{"formula": "copper at a Σ3 (110) twist grain boundary in body-centered cubic molybdenum", "case": "substituted for Mo, areal solute concentration 1.19 atoms/nm²", "xc": "r2SCAN + Landauer transport", "remark": "this method missed its lab check on pure metals' clean boundaries; may not be converged", "Δγ_GB (specific resistance change from the clean GB) [fΩ m²]": 0.062, "RA product [fΩ m²]": 0.822, "mean electron reflectivity [%]": 48.8, "specific Landauer conductance (per unit area) [×10¹⁵ S/m²]": 0.5930}
{"formula": "O atom in an interstitial site of the asymmetric 22° (10 9̄ 1̄ 7)/(5 1̄1 6 7) GB in hcp Ru", "case": "MLIP stability rank 3/136 (rank 1 most stable), solute coverage 0.84 atoms/nm²", "xc": "LAK + Landauer transport", "remark": "the same calculation in r2SCAN missed its lab check on pure metals' clean boundaries; the solute changed the boundary's structure", "Δγ_GB (specific resistance change from the clean GB) [fΩ m²]": -0.020, "RA product [fΩ m²]": 0.644, "average probability that an electron coming from the (10 9̄ 1̄ 7) grain is reflected [%]": 50.0, "average probability that an electron coming from the (5 1̄1 6 7) grain is reflected [%]": 51.2, "specific Landauer conductance (per unit area) [×10¹⁵ S/m²]": 0.7862}
{"formula": "O segregated to the Σ75 (3 4̄ 0)/(2 1̄1 10) asymmetric grain boundary (52.2°) in fcc Cu", "case": "minimum-energy arrangement found, solute density 4.17 atoms nm⁻²", "xc": "PBEsol + Landauer transport", "remark": "the same calculation in r2SCAN missed its lab check on pure metals' clean boundaries; the solute changed the boundary's structure", "Δγ_GB (specific resistance change from the clean GB) [fΩ m²]": 0.462, "RA product [fΩ m²]": 0.657, "mean electron reflectivity [%]": 43.4, "specific Landauer conductance (per unit area) [×10¹⁵ S/m²]": 0.6613}
{"formula": "Si at the Σ9 (221)[1-10] symmetric tilt grain boundary in fcc Rh", "case": "substituting for Rh, 1.15 solute atoms per nm²", "xc": "r2SCAN + Landauer transport", "remark": "this method missed its lab check on pure metals' clean boundaries; may not be converged", "Δγ_GB (specific resistance change from the clean GB) [fΩ m²]": 0.035, "RA product [fΩ m²]": 0.439, "mean electron reflectivity [%]": 49.8, "specific Landauer conductance (per unit area) [×10¹⁵ S/m²]": 1.134}
{"formula": "P substituting for Al at the Σ5 (310)[001] symmetric tilt grain boundary in CsCl-type RuAl", "case": "1.18 solute atoms per nm²", "xc": "r2SCAN + Landauer transport", "remark": "this method missed its lab check on pure metals' clean boundaries; may not be converged", "Δγ_GB (specific resistance change from the clean GB) [fΩ m²]": 0.080, "RA product [fΩ m²]": 2.48, "mean electron reflectivity [%]": 76.4, "specific Landauer conductance (per unit area) [×10¹⁵ S/m²]": 0.3084}